Calculated properties

KBaUTe₃ [C2/m, monoclinic] | DFT (PBE) | magnetization M: 0.50 Bohr magnetons per atom
CsHgBr₃ [P3₁21, trigonal] | r²SCAN+rVV10 | ρ: 5.30 g cm⁻³ | decomposition energy (negative if stable): -10 meV/atom | cohesive energy: 2.38 eV/atom